DFT results

When Ba₃Zn₄Ga₂ in C2/m is calculated with DFT (PBEsol) (remark: doubtful: the cells may differ in a second way, such as a distortion that only some of them made, so their differences needn't come from the stated change), the DOS near EF (about ±0.4 eV) is 0.858 states/eV per atom.
We ran DFT (PBEsol) on a neutral Ti-on-Ba antisite (TiBa) (site 1 of 2) in Ba₃Ti₂MnO₉ in P3̄m1 (45-atom supercell) (remark: doubtful: the moment doesn't fit the electron count, so bands are partly filled on this k-mesh) and found that its total spin magnetic moment of the cell is 9.683 μB and its largest on-site spin moment is 2.344 μB.